First-principles data

Ba2CaAg3Sn4 (P-4m2); r²SCAN; nearest neighbours (Ag–Sn): 2.77 Å; nearest neighbours (Ca–Sn): 3.08 Å; nearest neighbours (Ba–Ag): 3.65 Å
LaPt2Ge2 (P4/nmm); r²SCAN; states at the Fermi level: 0.53 per eV per atom
L21 PrAg₂In; r²SCAN; elastic constant (C11): 99.0 GPa; elastic constant (C12): 66.1 GPa; elastic constant (C44): 29.1 GPa
NaZn₂AlTe₄ (I4̄2m); r2SCAN+rVV10 shifted to the HSE06 gap; refractive index at long wavelengths: 2.54; electronic permittivity: 6.47; refractive index at 589 nm: 2.81; birefringence at long wavelengths: 0.009; birefringence at 589 nm: 0.029; onset of direct absorption at 1 per μm: 2.30 eV
C₈H₇Cl₂NO (P2₁/c); r2SCAN+rVV10; electrons per atom (filled shells, N 2p): 3.8; band centre from the valence band top (filled shells, N 2p): -5.82 eV; electrons per atom (filled shells, Cl 3p): 5.1; band centre from the valence band top (filled shells, Cl 3p): -3.23 eV
La₄Cu (I4/m); r²SCAN; energy of formation: -0.1 eV/atom
Ca₂Ag₃InSn₄ (P4̄m2); r²SCAN; absorption of a small sphere in water (400 to 700 nm): 13 μm²/μm³; absorption of a small sphere in water (700 to 1350 nm): 6.2 μm²/μm³
Ge₂S₃ (Pnma); r2SCAN+rVV10; distance to the next valence band: 0.11 eV
VCr₃Al₂ (P4mm); r²SCAN; colour CIELAB (L*): 77; colour CIELAB (a*): 0.00; colour CIELAB (b*): -1; colour CIELAB (C*): 1
Ba₃Zn₅Sc₂O₁₁ (F4̄3m); r²SCAN; field gradient Vzz (Ba): -8.67 ×10²¹ V/m²; field gradient's asymmetry (Ba): 0.55; quadrupole coupling size (Ba): 49.5 MHz; highest NQR line (Ba): 25.9 MHz; field gradient Vzz (Sc): -0.84 ×10²¹ V/m²; field gradient's asymmetry (Sc): 0.00
Mg4Rh3Ag (R-3m); r²SCAN; absorption of a small sphere in water (400 to 700 nm): 22 μm²/μm³; absorption of a small sphere in water (700 to 1350 nm): 5.3 μm²/μm³
PrMnGe (P4/nmm); r²SCAN (remark: metallic, and in good metals electrons carry most of the heat); bulk over shear modulus: 1.42; longitudinal sound speed: 4.61 km/s; transverse sound speed: 2.78 km/s; mean sound speed: 3.08 km/s; Debye temperature: 326 K; minimum lattice thermal conductivity: 0.72 W/(m K)